{"formula": "free-standing (011) slab of polar orthorhombic (Pca21) Hf₀.₅Zr₀.₅O₂ with 8 cation layers", "case": "[001] polar axis, Hf and Zr on alternating atomic planes, pristine surfaces identified by the unrelaxed slab's polarization", "xc": "HSE06 on r2SCAN+rVV10 geometries", "remark": "not checked against measurements; the film left that phase as it relaxed, and what it became depends on the search; the k-mesh can miss a band edge", "ionization potential of the positively poled surface [eV]": 6.87, "ionization energy (IE) at the face with negative polarization charge [eV]": 6.87, "electron affinity (positive polarization face) [eV]": 1.62, "electron affinity (EA) on the face with negative polarisation charge [eV]": 1.61, "calculated bandgap energy (counting any surface states) [eV]": 5.25}